Calculated properties

Formula & Case & Functional & Remark & Result \\
\hline
CO adlayer on the Mo(110) surface & 1.12 nm² cell & rev-vdW-DF2 & a forced packing, past saturation & work function at an adsorbate density of 17.8 nm⁻² 7.17 eV; mean atoms-in-molecules (Bader) net charge per adsorbate at 17.8 per square nanometre -0.37 e \\
adlayer of chd on Al-terminated RuAl(100) & 1.07 nm² cell, chd: 1,3-cyclohexadiene & rev-vdW-DF2 & at best metastable in rev-vdW-DF2; a forced packing, past saturation & work function at an adsorbate density of 4.7 nm⁻² 4.55 eV; mean atoms-in-molecules (Bader) net charge per adsorbate at 4.7 per square nanometre -1.48 e \\